First-principles data

At the r²SCAN+rVV10 level, the reaction O-Al(iBu)2* + NH3 → O-Al(iBu)(NH2)* + isobutane (co-reactant's ligand exchange; following O-H* + Al(iBu)3 → O-Al(iBu)2* + isobutane; the grafted Al is bonded to one O and one OH of the surface) on (101) face of α-cristobalite (SiO2) bearing 4.9 single silanols (≡Si–OH) per square nanometre (slab area 1.63 nm² per cell) (remark: charges from the smooth valence density) shows a q_Bader(reacting O) at the TS of -1.50 e, a q_Bader(reacting Al) at the TS of 2.38 e, a q_Bader(reacting C) at the TS of -0.62 e and a q_Bader(reacting N) at the TS of -1.47 e. According to optB88-vdW//rev-vdW-DF2, CH3C(CH3)NH adsorbed on Al-terminated NiAl(100) (remark: the same calculation in rev-vdW-DF2 missed its lab check) has an Ead (negative = bound) of -2.57 eV and a formation energy (gas-phase references: CH4, NH3, H2) of 0.51 eV. At the r²SCAN level, Hf0.5Zr0.5O2:(Al,Ta) in the polar Pca2₁ phase, on 6.25% and 6.25% of cation sites respectively (coherently strained (001) film, 0% biaxial, disorder represented by one Hf14Zr14Al2Ta2O64 quasirandom cell, single ferroelectric domain, 1-axis long, 3-axis parallel to the fluorite-referenced polarization) (remark: not checked against measurements) shows an e33 of -1.61 C/m², an e31 of -2.79 C/m², an e32 of -1.88 C/m², an e15 of -0.50 C/m² and an e24 of 0.72 C/m². According to r²SCAN, Hf0.5Zr0.5O2:(La,Ta) in the polar Pca2₁ phase, on 6.25% and 6.25% of cation sites respectively ((001) film, +2% biaxial strain, Hf14Zr14La2Ta2O64 SQS cell, homogeneous polarization switching with polar and spacer layers interchanged) (remark: not checked against measurements) has a ferroelectric switching barrier of 2.4 meV per formula unit, an end-point energy difference of the switching path (final minus initial) at fixed dopant arrangement of -3.6 meV per formula unit and a Ps = ΔP/2 along the c axis of 38.9 μC cm⁻². According to PBEsol, the band of the rock of SiH3 bonded to O (mixed with the skeletal bend at SiH3 bonded to O; 2 modes per cell) at the reacting site after the step O-H* + SiH3(NiPr2) → O-SiH3* + HNiPr2 on amorphous InGaZnO4 surface with 6.9 OH groups per nm² (supercell cross-section 1.2 nm²) (remark: not checked against measurements; one small patch, and a learned potential made the glass; the product may have lower forms) has an absolute IR intensity A per cell (E-field perpendicular to the surface) of 27 km/mol. According to harmonic transition-state theory on rev-vdW-DF2, bond cleavage in AlCl3* yielding AlCl2* and Cl* on the Al/Ir-terminated (110) facet of IrAl decorated with Ir adatoms at 15.6 nm⁻² (cell cross-section 1.02 nm^2) (remark: this method missed its lab check on clean surfaces' barriers; may be too fast, as any rise to the separated fragments isn't counted) has a log10 of the reactive sticking probability at 300 °C of 0.0. At the HSE06 level, S on As's site in free-standing monolayer arsenene (buckled honeycomb) (remark: such sites, shapes and spins missed their lab check) shows an overall spin moment when the charge is -1 of 0.0 Bohr magnetons, a dNN(S–As), q = -1 of 2.27 Å and a QB(S) at q = -1 of -0.63 e. According to r²SCAN+rVV10, a C atom (in C6H14O2Ti; bonded to H, O and 2 C; C-O 1.45 Å, C-C 1.52 Å) of the adsorbed product of the step O-H* + O-Ti(OiPr)3* → (O)2Ti(OiPr)2* + iPrOH (earlier: Ti(OiPr)4 binds at O-H and loses OiPr as iPrOH) on hydroxylated (-111) surface of monoclinic HfO2 with 2.3 terminal and 2.3 bridging OH groups per nm² (coverage = 0.76/nm2) (remark: the product may have lower forms) has a length of the C–H bond of 1.10 Å and a height z (z = 0 at the top heavy atom of the adsorbate-free surface) of 1.3 Å.